DFT results

MnRh₃ (110) surface [Pm3̄m, cubic]; r2SCAN; surface formation energy: 2.33 J/m^2
SrCeH₅ [Cc, monoclinic]; r2SCAN; density ρ: 4.34 g/cc; E_compound − E_competing phases: 10 meV per atom; cohesive energy per atom: 3.14 eV per atom
K₂BaSb₂O₇ [I4/mmm, tetragonal]; r2SCAN; net magnetization: 0.00 μ_B/atom
Ni₁₂Pt₃Al [P4/mmm, tetragonal]; r2SCAN; calculated band gap: 0.00 eV
Sr₃CaO₄ [Pm3̄m, cubic]; r2SCAN; density ρ: 4.64 g/cc; E_compound − E_competing phases: 37 meV per atom; cohesive energy per atom: 5.35 eV per atom
orthorhombic MnCoSi [Pnma]; PBEsol+DMFT at 600 K with a fixed double counting; percentage of magnetic-ion-derived states at the poorer edge of the DMFT gap E_g, reported as 0 if E_g is zero or set by a wide band: 0.00 %; site-averaged persistent magnetic moment μ_Mn in DMFT: 2.94 μB
Sr2Zn3Si [Fmmm]; r2SCAN; average volume per atom: 24.4 Å³ per atom
Cr4AlGeC2 [P-6m2]; PBEsol+DMFT at 600 K with a fixed double counting, paramagnetic; gap in the paramagnetic DMFT spectral function: 0.0 eV; mass enhancement m*/m from DFT+DMFT: 1.58; γ_DMFT per f.u.: 26.4 mJ/(mol K²); largest unscreened (instantaneous) local moment along one axis within DMFT: 2.03 μB; maximum persistent local moment μ_loc (one Cartesian component, paramagnetic DMFT): 0.59 μB
ScInS₃ (001) surface [I4₁/amd, tetragonal]; r2SCAN; valence band maximum below the vacuum level: 6.08 eV
Ti2NbSi [P42/n]; r2SCAN; density ρ: 5.50 g/cc; E_compound − E_competing phases: -3 meV per atom; cohesive energy per atom: 5.65 eV per atom; density of states at the Fermi level: 0.78 per eV per atom
Sb₈Se₃ (011̄8) surface [R3̄m, rhombohedral]; r2SCAN+D4 (remark: perhaps lowered by a distortion); surface formation energy: 0.46 J/m^2
hexagonal CsMgCl3 [P63/mmc]; r2SCAN+U; net magnetization: 0.00 μ_B/atom
Zr₃SnO₈ [P4̄3m, cubic]; r2SCAN; calculated minimum vertical gap between the valence and conduction bands: 4.68 eV
Pt₄SeS₃ [P4̄m2, tetragonal]; GW (G₀W₀@HSE06); calculated band gap: 1.70 eV
MnCo2Al4 [R-3m], (01-15) surface; r2SCAN; surface formation energy: 2.00 J/m^2
barium digermanate (BaGe₂O₅) [Cmce, orthorhombic]; r2SCAN+rVV10; formation enthalpy: -2.32 eV per atom
LiCaP (011) surface [Pnma, orthorhombic]; r2SCAN; surface formation energy: 0.98 J/m^2
Sr₂Pd₄Zn₅ [Fmmm, orthorhombic]; r2SCAN; shear modulus: 32 GPa; Young's modulus E: 85 GPa
Al2GeTe [I-42d]; r2SCAN; density ρ: 3.95 g/cc; E_compound − E_competing phases: -5 meV per atom; cohesive energy per atom: 3.60 eV per atom
Sm3Co2Ge4 [C2/m]; PBEsol+DMFT at 600 K with a fixed double counting (remark: 4f levels left out); percentage of magnetic-ion-derived states at the poorer edge of the DMFT gap E_g, reported as 0 if E_g is zero or set by a wide band: 0.00 %
CuGa₂AsTe₂ [I4̄m2, tetragonal]; HSE06; calculated minimum vertical gap between the valence and conduction bands: 0.94 eV
CALYO (CaYAlO₄) [I4mm, tetragonal]; r2SCAN; net magnetization: 0.00 μ_B/atom
Sc₂Ni₂Sn (111) surface [P4/mbm, tetragonal], without spin polarization; r2SCAN; vacuum work function: 3.79 eV
BaInAlTe₄ [P4/nbm, tetragonal]; derived from the RPA on the volume (on r2SCAN's orbitals); RPA mass density: 5.09 g/cc
Ni₅SiO₄(BO₃)₂ [Pnma, orthorhombic]; r2SCAN+U; highest magnetic moment on any atom: 1.69 μB; μ_0M: 0.00 T; energetic preference for ferromagnetism over the lowest-lying alternative ordering: -19 meV per magnetic atom
K₃Li₃P₂ [R3̄m, rhombohedral]; HSE06; calculated band gap: 1.85 eV
Sc6Au5Cd [Cmmm]; the RPA on the bulk modulus (on r2SCAN's orbitals); B_RPA: 111.9 GPa
BaIr2In3 [P6/mmm], (11-21) surface; r2SCAN+rVV10; surface formation energy: 0.81 J/m^2
GaAl₂P₃ [Cc, monoclinic]; r2SCAN; incompressibility: 89 GPa
Na₂Pb₃S₄ [C2/c, monoclinic]; r2SCAN+rVV10; net magnetization: 0.00 μ_B/atom
HfMoP [P6̄2m, hexagonal]; r2SCAN; density ρ: 10.83 g/cc; E_compound − E_competing phases: -76 meV per atom; cohesive energy per atom: 6.16 eV per atom; density of states at the Fermi level: 0.33 per eV per atom
SrBiMn₂O₆ [I4mm, tetragonal]; r2SCAN; net magnetization: 0.70 μ_B/atom